Simulation summary

| compound | space group | case | functional | single-crystal elastic constant C44 [GPa] | Poisson's ratio (Voigt–Reuss–Hill average) | speed of sound (longitudinal, polycrystalline) [km/s] | transverse wave speed cT in a polycrystalline solid [km/s] | elastic Debye temperature θD [K] |
|---|---|---|---|---|---|---|---|---|
| CePtSi | P6_3/mmc | - | SevenNet-0 (machine-learned potential) | 24.55 | 0.406 | 3.790 | 1.507 | 185.2 |
| NbMnNi2 | I4/mmm | fixed MoMnNi2 cell | MACE-MPA-0 (machine-learned potential) | 132.5 | 0.306 | 6.077 | 3.212 | 463.7 |
| Ru6CoSi7 | P4/mmm | - | MACE-MPA-0 (machine-learned potential) | 83.40 | 0.337 | 7.317 | 3.625 | 524.2 |
| Ga5P2AsSb2 | I-4m2 | fixed In5P2AsSb2 cell | DFT-PBEsol | 28.90 | 0.025 | 3.643 | 2.543 | 266.3 |
| CoPtNi2Al4 | P4mm | - | SevenNet-0 (machine-learned potential) | 40.60 | 0.419 | 5.124 | 1.912 | 277.4 |
| Fe6GaSn | P-6m2 | - | SevenNet-l3i5 (machine-learned potential) | 40.78 | 0.349 | 4.766 | 2.295 | 325.9 |
| Zr5C4O | R-3m | - | SevenNet-l3i5 (machine-learned potential) | 90.22 | 0.296 | 7.311 | 3.933 | 554.0 |
| Mg4Cd3Se5Te2 | R3m | - | SevenNet-l3i5 (machine-learned potential) | 25.55 | 0.306 | 4.091 | 2.165 | 251.0 |